Calculated properties

## AuSn₅P₄ [I4/mmm, #139], (1 1 0) surface, 11.1 Å slab
DFT (r2SCAN) results
nearest-neighbor distance averaged over all atoms: 2.691 Å
film thickness (nucleus to nucleus): 8.689 Å
minimum atomic pair distance r_min: 2.627 Å

## Ga₃TeSeS [Cm, #8], nanosheet, 2-layer
HSE06+D3 results
cleaving energy: 0.19 J/m2

## Ca₃V₂O₈ [C2/m, #12]
DFT (r2SCAN) results
average bond length from V to its 4 closest atoms: 1.712 Å

## Na₃PoF [Pm3̄m, #221], neutral F vacancy (V_F), supercell size: 40 atoms
DFT (r2SCAN) results
remark: doubtful: the moment doesn't fit the electron count, so bands are partly filled on this k-mesh
net μ_spin per cell: 0.750 μB
largest local magnetic moment (spin contribution): 0.011 μB

## D03 Fe3Ga [Fm-3m], Mo substituting for Ga, 1 in 8
rMS-RPBEl results
remark: doubtful
density of states N(E) averaged over approximately E_F ± 0.4 eV: 0.819 states/eV per atom
degree of spin polarisation around E_F: -44.82 %
net μ_spin per cell: 56.45 μB
largest local magnetic moment (spin contribution): 2.595 μB

## Cd₅ZnS₅Te [P3m1, #156], Ag substituting for Cd (Ag_Cd) (site 3 of 5), 1/20 substitution
AM05 results
remark: doubtful: the moment doesn't fit the electron count, so bands are partly filled on this k-mesh
net μ_spin per cell: 0.552 μB
largest local magnetic moment (spin contribution): 0.046 μB

## Mg4Au3Ga [P4/mmm], (110) surface, 4.6 Å film
DFT (r2SCAN) results
surface formation energy: 0.84 J/m2

## Co₅Pd [P3̄m1, #164]
PET-OMat-S (machine-learned potential) results
remark: without LO-TO splitting
highest Γ-point phonon frequency: 261 cm-1

## 2H-WS₂ [P6₃/mmc, #194], Mg substituting for W (Mg_W), 1/8 substitution
HSE06+D3(BJ) results
remark: doubtful: the moment doesn't fit the electron count, so bands are partly filled on this k-mesh
calculated energy gap between occupied and unoccupied states: 0.000 eV
net μ_spin per cell: 1 μB
largest local magnetic moment (spin contribution): 0.258 μB

## Mn₄Pd₃Ni [Fmmm, #69]
hybrid DFT (HSE06) results
net magnetization: 2.33 μB/atom

## ScAu₃ [Pmmn, #59], (1 0 0) surface, 7.2 Å slab
DFT (r2SCAN) results
surface formation energy: 1.09 J/m2

## CoPt3 [Pm-3m], Cr substituting for Co, 1 in 8
DFT (r2SCAN) results
remark: doubtful
net μ_spin per cell: 22.95 μB

## PtGeSb [P2₁/c, #14], (0 1 0) surface, 6.4 Å slab
DFT (r2SCAN) results
surface formation energy: 0.98 J/m2

## Ge2C [I41/amd], neutral O interstitial, 30-atom cell, C-rich
vdW-DF-cx results
remark: doubtful: it includes the strain energy of another functional's geometry
formation energy: -1.42 eV

## BaPtZn [P6̄m2, #187]
MACE-MPA-0 (machine-learned potential) results
bulk modulus B: 49 GPa

## Sr8BiSb3O2 [Amm2]
DFT (r2SCAN) results
average bond length from Sb to its 9 closest atoms: 3.495 Å

## Cs4CaF5 [I4/m]
DFT (PBEsol) results
elastic stiffness c33: 41.49 GPa
elastic stiffness c44: 6.77 GPa
Poisson's ratio (Voigt–Reuss–Hill average): 0.271
v_L (polycrystal): 2.568 km/s
transverse acoustic velocity v_T in polycrystalline form: 1.440 km/s
Debye temperature from elastic constants: 157.0 K

## Ca₃PtAl₃Sn₂, (101̄0)-cut slab, thickness t ≈ 12 Å (ordered-cell indices), Sr substitution at the outermost Ca sites
DFT (r2SCAN) results
density of states N(E) averaged over approximately E_F ± 0.2 eV: 0.443 states/eV per atom

## Pd [Fm-3m], (311) surface, 5.8 Å film
hybrid DFT (HSE06) results
calculated VBM–CBM gap: 0.00 eV
experiment: bulk Pd (Fm-3m): band gap = 0 eV (a metal, no gap)

## FeCo₈ [I4/mmm, #139], (1 0 0) surface, 14.8 Å slab
DFT (PBEsol) results
density of states N(E) averaged over approximately E_F ± 0.2 eV: 1.097 states/eV per atom
degree of spin polarisation around E_F: -67.67 %
largest local magnetic moment (spin contribution): 2.573 μB

## BaCu₂P₂ [P4/nmm, #129], (1 0 0) surface, 8.5 Å slab
DFT (r2SCAN) results
nearest-neighbor distance averaged over all atoms: 2.475 Å
film thickness (nucleus to nucleus): 6.949 Å
minimum atomic pair distance r_min: 2.292 Å

## Fr₂Na₃Br₅ [C2/m, #12], (1 0 0) surface, 13.2 Å slab
r2SCAN+rVV10 results
ionisation energy: 5.72 eV

## YNi₄GaAl₂ [R3̄m, #166], (112̄0) surface, 4.0 Å slab
DFT-LDA results
electron work function: 4.43 eV

## Sr₂LuBiO₆ [R3̄, #148], Sn substituting for Bi (Sn_Bi), 1/4 substitution
N12 results
net μ_spin per cell: 1 μB
largest local magnetic moment (spin contribution): 0.105 μB